NaBrF2 (P63/mmc) (-1.5% uniaxial strain along [0001], other dimensions held) was studied in HSE06, where its theoretical band-gap energy equals 3.24 eV.
Within HSE06, Sc2InAl3Sb6 (Pm) is found to have a theoretical band-gap energy of 0.00 eV.
Within r2SCAN, HgZnSn2Sb4 (I-4) (+4.5% shear strain between [110] and [001]) is found to have a theoretical band-gap energy of 0.00 eV.
N<sub>2</sub>IBrCl<sub>2</sub> (P-1, triclinic) was studied in DD-RSH-CAM, where its theoretical band-gap energy equals 3.80 eV.